DFT results

the CaZrO3 (001)/Ta (110) interface was studied in r²SCAN+rVV10 (remark: this method failed a lab check: a work of adhesion's change between two substrates), where its work of interfacial separation per unit area equals 2.25 J m-2, its work of adhesion (limited to the metal's work of cohesion) equals 2.25 J m-2 and its angle of contact equals 102 degrees. the VNi2Te2 homobilayer was studied in r²SCAN+rVV10 (remark: this method failed a lab check: work of separation), where its separation work equals 0.394 J m-2.